{"compound": "BaCaTiSe4", "space_group": "P2_1/m", "method": "LDA", "remark": "doubtful: it includes the strain energy of another functional's geometry", "formation energy [eV/atom]": -1.62}
{"compound": "LaAu2Zn2", "space_group": "I4/mmm", "system": "(100)-oriented surface, film thickness 4.1 Å", "method": "r2SCAN+SOC", "remark": "doubtful: it includes the strain energy of another functional's geometry", "surface energy [J/m2]": 1.14}
{"compound": "AcBr2I", "space_group": "Cmcm", "system": "(110) surface, 8.9 Å film", "method": "HSE06", "surface energy [J/m2]": 0.30}
{"compound": "La2Ni2Ga", "space_group": "C2/c", "system": "(100)-oriented surface, film thickness 13.6 Å", "method": "r2SCAN+rVV10", "work function [eV]": 2.44}
{"compound": "hcp aluminium", "system": "(10-11)-oriented surface, film thickness 6.5 Å", "method": "PBEsol", "density of states within about 0.2 eV of the Fermi level [states/eV per atom]": 0.462}
{"compound": "Cr2SbTe6", "space_group": "P-31m", "system": "(11-20)-oriented surface, film thickness 3.5 Å", "method": "PBEsol", "remark": "not the ground state", "work function [eV]": 4.64}
{"compound": "La5Y3S8", "space_group": "R-3m", "system": "neutral Y vacancy, 32-atom cell, from the pure elements", "method": "r²SCAN", "formation energy [eV]": 2.01}
{"compound": "Mo3Al8", "space_group": "C2/m", "method": "HSE06", "remark": "doubtful", "theoretical band gap [eV]": 0.28}